First-principles data

formula & space group & theory & remark & heat of formation [eV/atom] & lab value \\
\hline
ZrTiCu & I4mm & HSE06 & doubtful: it includes the strain energy of another functional's geometry & -0.09 & - \\
ordered PbS$_{0.25}$Se$_{0.5}$Te$_{0.25}$ & P4/mmm & r2SCAN+rVV10 & - & -0.61 & - \\
CsK$_{2}$InF$_{4}$ & Cm & PBEsol & - & -2.40 & - \\
ordered Ti$_{2}$Mo$_{0.5}$W$_{0.5}$P$_{2}$ & P4/m & r²SCAN & - & -0.98 & - \\
YbCuSb$_{2}$ & P4/nmm & r2SCAN-L & doubtful: it includes the strain energy of another functional's geometry & -0.55 & - \\
Cd$_{2}$Zn$_{4}$S$_{3}$Se$_{3}$ & Cm & r2SCAN+rVV10 & doubtful: it includes the strain energy of another functional's geometry & -0.84 & - \\
ordered Ag$_{2}$Al$_{0.5}$Ga$_{0.5}$ & Pmc2$_{1}$ & r²SCAN & - & -0.01 & - \\
triclinic ordered AuN2Te0.5Se0.5 & P1 & PET-OMat-S+D3(BJ) (machine-learned potential) & doubtful: it relaxed to a cell whose proportions differ from the given one's by over 8% & -0.03 & - \\
Ga$_{2}$AlN$_{2}$P & P6$_{3}$mc & PET-MAD-S 1.6 (machine-learned potential) & - & -0.67 & - \\
ordered HfPtZn$_{0.25}$Cd$_{0.75}$ & P-1 & PET-OMat-S (machine-learned potential) & - & -0.72 & - \\
ordered Zr$_{0.75}$Ti$_{0.25}$SSe & Cm & rVV10 & - & -1.43 & - \\
Ca$_{2}$PdRh$_{3}$Ge$_{2}$P$_{2}$ & C2 & PBEsol & - & -0.89 & - \\
ZrIrPdAl & F-43m & HSE06 & doubtful: it includes the strain energy of another functional's geometry & -1.03 & - \\
monoclinic indium gallium aluminum selenide (InGaAl4Se6) & Cm & MS0 & doubtful: it includes the strain energy of another functional's geometry & -0.73 & - \\
MnCrFe4Pt2Pd4 & P-1 & BEEF-vdW & doubtful: it includes the strain energy of another functional's geometry & -0.05 & - \\
TaCo$_{2}$NiSi$_{5}$ & P3m1 & BLYP & doubtful: it includes the strain energy of another functional's geometry & -0.19 & - \\
La$_{2}$Pt$_{3}$NiIn$_{2}$ & P3m1 & r2SCAN+rVV10 & doubtful: it includes the strain energy of another functional's geometry & -0.84 & - \\
CdHg3S2SeTe & Amm2 & rVV10 & doubtful: it includes the strain energy of another functional's geometry & -0.21 & - \\
Zr$_{4}$Co$_{3}$NiBi$_{4}$ & P-43m & MACE-MPA-0 (machine-learned potential) & - & -0.40 & - \\
NpI$_{3}$ & P6$_{3}$/m & PET-OMat-S (machine-learned potential) & not the ground state & -1.04 & NpI3 (Cmcm): formation enthalpy -512.4 kJ/mol (single crystal, 298 K) \\
Ga3PAsSb & Cmc21 & SevenNet-0 (machine-learned potential) & - & -0.28 & - \\
CoPdNi$_{4}$ & P3m1 & HSE06 & doubtful: it includes the strain energy of another functional's geometry & -0.05 & - \\
Nb2Si & I4/mcm & PBEsol & - & -0.63 & - \\
Ru$_{4}$Pt & P6$_{3}$/mmc & HSE06 & - & 0.02 & - \\